Compound; Symmetry; Method; Absorption threshold for vertical transitions at α = 1 μm⁻¹ [eV]; Calculated absorption threshold measured from the band-gap energy [eV]; Absorption threshold for vertical transitions at α = 10 μm⁻¹ [eV]; α at 589 nm (direct transitions only) [per μm]; Photovoltaic efficiency limit of a 0.5 μm film from direct optical transitions [%]
C13H15N3O8; P-1; r2SCAN+rVV10 shifted to the HSE06 gap; 4.33; 0.09; 4.93; 0.00; 0.0
RaTi(BO₃)₂; #166; r2SCAN shifted to the HSE06 gap; 4.50; 0.62; 4.78; 0.00; 0.0